DFT results

rhombohedral Ni3Se2 (R32), (10-10) surface, 8.6 Å film
functional: r²SCAN
density of states within about 0.2 eV of the Fermi level: 0.582 states/eV per atom

CrMn$_4$Se$_8$ (R$\bar{3}$m)
functional: HISS
largest spin moment on one atom: 4.526 μB

half-Heusler NiTiGe (F$\bar{4}$3m)
functional: GGA-PBEsol
bulk modulus: 161 GPa

La2CoAg (P21/m)
functional: r²SCAN+rVV10
volume: 24.8 Å³ per atom

Cu$_2$GeS$_2$Te (Imm2)
functional: HLE16
electron effective mass: 0.36 electron masses

TlOCl (thallium oxychloride), Br-for-Cl substitution in a sheet, 1 in 8
functional: HSEsol
computed widest gap near the Fermi level: 2.196 eV
computed gap between filled and empty levels: 2.196 eV

SnS (tin monosulfide) (Amm2), Cl-for-S substitution (4-fold site), 1 in 12
functional: r²SCAN
density of states within about 0.4 eV of the Fermi level: 0.147 states/eV per atom

Zr3RuZn2 (P4/mmm)
functional: HSE06
density of states within about 0.4 eV of the Fermi level: 0.308 states/eV per atom
shear modulus (Hill average): 64.83 GPa
Young's modulus (Hill average): 167.7 GPa
elastic constant C11: 228.1 GPa
elastic constant C12: 91.69 GPa
elastic constant C13: 104.1 GPa

Ni3CuSn3 (Cm), (010) surface, 4.0 Å film
functional: r²SCAN+rVV10
surface energy: 1.32 J/m²

Zr2VSi2 (P4/mbm)
functional: GGA-PBEsol
density of states within about 0.4 eV of the Fermi level: 0.680 states/eV per atom

B$_3$P$_2$As(11$\bar{2}$0) surface (P3m1), 9.8 Å film
functional: HSE06
computed smallest direct gap: 1.667 eV

ordered Cd$_{0.4}$Zn$_{0.6}$S$_{0.8}$Se$_{0.2}$(100) surface (Imm2), 7.9 Å film
functional: GGA-PBEsol
surface energy: 0.43 J/m²

Sn4Si4C3Ge5 (P1), Ga substituting for Si (site 1 of 4), 1 in 8
functional: optPBE-vdW
density of states within about 0.4 eV of the Fermi level: 0.104 states/eV per atom

Al$_3$GaBAs$_5$ (Imm2)
functional: PET-MAD-S 1.6 (machine-learned potential)
remark: without LO-TO splitting
highest zone-center phonon: 573 cm⁻¹

Cu$_2$AgRu (P3m1)
functional: GGA-PBEsol
longitudinal speed of sound in a polycrystal: 4.998 km/s
transverse speed of sound in a polycrystal: 2.348 km/s
elastic Debye temperature: 331.7 K

AlNiCoFe (F$\bar{4}$3m), Ru-for-Co substitution, 1 in 8
functional: r²SCAN
remark: doubtful
net spin moment of the cell: 42.34 μB

Zn$_5$Cd$_2$BeTe$_8$ (R3m), neutral Te-site vacancy (site 3 of 8), 48-atom cell
functional: M11
computed widest gap near the Fermi level: 6.330 eV
computed gap between filled and empty levels: 6.330 eV

Sc2Se (P-3m1), Te substituting for Se, 1 in 9
functional: r²SCAN
density of states within about 0.4 eV of the Fermi level: 1.078 states/eV per atom

chalcopyrite AgAlS2 (I-42d), Re substituting for Ag, 1 in 8
functional: GGA-PBEsol
remark: doubtful: differences from other cells or methods may come from unequal k-meshes, smearings or other settings
largest spin moment on one atom: 0.914 μB

Zn$_3$Ni$_2$Zr (P6/mmm)
functional: r²SCAN
density of states within about 0.4 eV of the Fermi level: 0.547 states/eV per atom

ZrVCN(11$\bar{2}$0) surface (R$\bar{3}$m), 4.6 Å film
functional: r²SCAN
surface energy: 2.74 J/m²

ferroelectric rubidium dihydrogen phosphate (Fdd2), F-for-O substitution (next to 1 H and 1 P), 1 in 16
functional: GGA-PBEsol
substitution energy: 2.97 eV

ZnPSeS$_2$ (C2/m), 2D sheet, 2 layers
functional: r²SCAN+D4
computed band gap: 2.30 eV

ZnTl$_2$SiTe$_4$(100) surface (I$\bar{4}$2m), 16.7 Å film
functional: HSE06
mean distance to the nearest neighbour: 2.770 Å
distance between the film's outermost nuclei: 15.60 Å
shortest distance between two atoms: 2.507 Å